{"formula": "HfMnF₆", "sg": "#148", "xc": "HSE06 hybrid DFT", "remark": "doubtful", "net magnetic moment μ [μB per atom]": 0.62}
{"formula": "AlNi₅", "case": "(010)-cut slab, thickness ≈ 11 Å, indexed as {110} in the underlying cubic cell", "xc": "HSE06 hybrid DFT", "net magnetic moment μ [μB per atom]": 0.51}